Crystal & Symmetry & Theory & Remark & Computed largest energy gap near the Fermi level [eV] \\
\hline
Mg4SnPbO8 & F-43m & HSE06@PBE & doubtful & 2.448 \\